- p(2×2) asymmetric-dimer model of clean Si(100), recoil ejection of Si from the surface, kick along the outward normal to the Si atom, which has 4 Si-Si bonds to the surface and lies 1.46 Å below the highest atom, 1.18 nm² cell at 0 K, one trajectory after a recoil of 10.49 eV: r2SCAN molecular dynamics greatest force pulling the Si back 4.11 eV/Å, rise of the Si at the greatest force 0.72 Å, angle of its flight from the normal (as the Si comes clear) 21 degrees, kinetic energy of its lateral motion (as the Si comes clear) 0.10 eV, kinetic energy of the slab (as the Si comes clear) 1.05 eV, largest displacement in the slab (as the Si comes clear) 1.02 Å